r²SCAN run on amorphous GaZnO_x (Ga/Zn = 5/1), O atom (bonded to 2 Ga and 1 Zn; 2.84 Å from the defect) at an O vacancy (charge +2; the missing O was bonded to 2 Ga and 1 Zn; nearest metals Zn at 2.2 Å, Ga at 2.4 Å, Ga at 2.9 Å, Zn at 3.3 Å and Ga at 3.3 Å) (remark: not checked against measurements; a learned potential made the glass; includes a lasting rearrangement of the glass; without the cell's charged background, about 0.2 eV higher per unit of positive charge; with the core hole its sign may differ) finished: O 1s binding energy shift without final-state effects, relative to the O average in the defect-free film = 0.12 eV, initial-state ΔBE(O 1s) vs. the same atom without the defect = 0.23 eV
r²SCAN run on amorphous InZnO_x (In/Zn = 5/1), Zn atom (bonded to 4 O; 2.97 Å from the defect) at an O vacancy holding two H (charge +2; as one H on metal and a hydroxyl; the missing O was bonded to 3 In; nearest metals In at 2.0 Å, In at 2.3 Å, In at 2.7 Å, Zn at 2.8 Å and In at 3.5 Å) (remark: such values missed their lab check; a learned potential made the glass) finished: zinc-67 quadrupolar coupling C_Q = -24.9 MHz, asymmetry ηQ of the quadrupole coupling tensor = 0.66
r²SCAN run on amorphous phase of In-Ga-Zn-O with 1:4:1 cation stoichiometry, O atom (bonded to 1 In, 1 Ga and 1 Zn; 3.89 Å from the defect) at an O vacancy (charge +2; the missing O was bonded to 1 In and 2 Ga; nearest metals Ga at 2.1 Å, In at 2.1 Å, Ga at 2.6 Å, Ga at 3.0 Å and In at 3.5 Å) (remark: such values missed their lab check; a learned potential made the glass) finished: ¹⁷O C_Q = 4.91 MHz, asymmetry ηQ of the quadrupole coupling tensor = 0.72
optB88-vdW on rev-vdW-DF2 geometries run on bare Pt(111), ordered monolayer of the phosphonic acid C12H24F3O3P (R-PO(OH)2 → RPO3H* + ½ H2, R = 12,12,12-trifluorododecyl), 4.28 molecules per nm², 2 per cell (remark: not checked against measurements; noisy by about 0.05 eV) finished: WF of the uncoated surface = 6.00 eV
RPBE run on WC in P-6m2, WC-type structure, in tension along [2-1-13], other stresses relaxed finished: true axial stress σt under 1% tensile strain = 6.58 GPa, true axial stress σt under 2.5% tensile strain = 15.7 GPa, true axial stress σt under 5% tensile strain = 28.7 GPa, true axial stress σt under 7.5% tensile strain = 38.9 GPa, true axial stress σt under 10% tensile strain = 46.4 GPa, true axial stress σt under 12.5% tensile strain = 51.6 GPa
one-shot HSE06 on r2SCAN+rVV10 orbitals and geometries run on freestanding Hf0.5Zr0.5O2 membrane with (001) faces and 6 cation layers, derived from the polar oIII polymorph (Pca2_1), polar axis c, Hf and Zr in alternate planes, 1×2 cell, with 2 × (OH⁻ added on the positive face and H⁺ added on the negative face), doped with 1 N for O and 1 F for O per 53 Å² cell, dopants in the outermost cation layer at the polarization's positive face (remark: not checked against measurements; includes a lasting rearrangement of the host; sensitive to the arrangement of H; the k-mesh can miss a band edge) finished: ionization energy at the positive polar face = 7.10 eV, E_vac − E_VBM at the negative polar surface = 6.66 eV, EA (positive polar face) = 1.80 eV, χ (P⁻ surface) = 1.37 eV, calculated energy band gap (counting any surface states) = 5.3 eV
rev-vdW-DF2 run on Ga2SeTe (GaSe structure) bilayer, AbbA BccB, layers ordered Te-Ga-Ga-Se then Se-Ga-Ga-Te going up, sites labeled bottom to top, uppercase for anions and lowercase for cations (remark: not checked against measurements) finished: potential step (top vacuum minus bottom vacuum) = -13.7 mV, interlayer shear mode frequency in the rigid-layer approximation = 13.5 1/cm, interlayer breathing mode of rigid layers = 23.1 1/cm, average electrostatic potential at the top-layer atoms relative to the bottom-layer atoms = -15.9 mV
r2SCAN+rVV10 run on polar orthorhombic (Pca21) Hf0.5Zr0.5O2 with Y on 6.25% of the cation sites and Cl on 3.12% of the anion sites, stress-free, one quasi-random Hf15Zr15Y2O62Cl2 cell finished: mean Bader charge on Y atoms = 2.26 e, mean Bader charge on Hf atoms = 2.72 e, mean Bader charge on Zr atoms = 2.68 e, mean Bader charge on O atoms = -1.36 e, mean Bader charge on Cl atoms = -0.69 e
DD-PBE0 on HSE06 geometries run on wurtzite AlN, (Ga_Al–Ge_Al) defect complex, charge 0, spin 1/2, about Cs symmetry, nucleus: Al with 4 N at 1.86 to 1.90 Å, 3.16 Å from the atom with the most spin, mean of 2 alike (remark: this charge is never the stable one; rough, as it's sensitive to the k-mesh; the isotropic part lacks core polarization) finished: a_iso(²⁷Al) = 13.5 MHz, ²⁷Al dipolar hyperfine coupling b (A∥ = a_iso + 2b) = 1.38 MHz
HSE06 run on fluorine interstitial (F_i) in amorphous In2O3, site where it relaxes to a fluoride ion in the -1 charge state, d(F–In) = 2.29, 2.29, 2.56 Å, EF = EC, μ_F = ½E(F2) (remark: a learned potential made the glass; not checked against measurements; one site in one model) finished: charged-state formation energy (q = -1) = -3.06 eV
r²SCAN run on Ce-doped MgZnO2 (Pmc2₁), 12.5% Ce_Zn, 2.6×10²¹ cm⁻³, chemically ordered alloy, periodic neutral impurities, r2SCAN lattice of the undoped host, spin-orbit coupling neglected (remark: the same calculation in HSE06 missed its lab check; the band is ill-defined, so it's taken as rigid; dopant states pin the Fermi level, so the carrier count is an estimate) finished: EF relative to the VB edge = 4.228 eV, upward shift of the absorption onset energy = 1.592 eV
ωB97X-D3(BJ) run on first-order saddle point of the gas-phase OAT reaction RuCl4 + N2O -> RuOCl4 + N2, on the singlet surface (remark: spin-contaminated) finished: imaginary frequency ν‡ (absolute value) = 774 1/cm, chlorine–oxygen interatomic distance for the additional bond joining the reactants = 4.05 angstrom, MBO of the extra Cl–O bond between the two reactants = 0.12, net Hirshfeld charge on the first reactant moiety = -0.07 e, magnitude of the net spin population on the first reactant's atoms = 0.10